formula; space group; case; theory; remark; highest optical phonon frequency at Γ [1/cm]
SeTeZn₂; P4̄m2, tetragonal; -; PET-OMat-S (machine-learned potential); without LO-TO splitting; 181
aluminum gallium phosphide Al₃GaP₄; P4̄3m, cubic; uniaxial strain ∥ [001]: +0.75%; PBEsol; without LO-TO splitting; 433